Computed values

ordered Mg0.5Zn0.5O (space group P3m1, #156) | rigid-ion Morse (force field) | energy per atom referenced to the Cm structure: 0.48 meV/atom
zinc-blende Si0.5Ge0.5 | PBE+D2 (remark: doubtful: it includes the strain energy of another functional's geometry) | energy per atom referenced to the Cm structure: 5.56 meV/atom
SiO2 (silicon dioxide) (space group P6222, #180) | non-SCC DFTB (tight binding) | energy per atom referenced to the Cm structure: 2.65 meV/atom
zinc-blende germanium carbide (space group F-43m, #216) | MACE-MPA-0 (machine-learned potential) | energy per atom referenced to the Cm structure: -330.1 meV/atom
ordered Ga0.5Al0.5N (space group P3m1, #156) | DFT-PBEsol | energy per atom referenced to the Cm structure: 2.29 meV/atom
SiSn (space group F-43m) | PET-MAD-S 1.6 (machine-learned potential) | energy per atom referenced to the Cm structure: 20.68 meV/atom
LiAgF2 (space group C2/m) | DFT-PBE (remark: doubtful: it includes the strain energy of another functional's geometry) | energy per atom referenced to the Cm structure: -35.63 meV/atom
SiC (silicon carbide) (space group P-6m2, #187) | DFT-r2SCAN (remark: doubtful: it includes the strain energy of another functional's geometry) | energy per atom referenced to the Cm structure: 593.7 meV/atom
ordered ZnS0.5Se0.5 (space group R3m, #160) | vdW-DF-cx | energy per atom referenced to the Cm structure: 6.12 meV/atom